Calculations on CsBrF2 (No. 58) with DD-r2SCANH yield a calculated E_g^dir of 8.046 eV.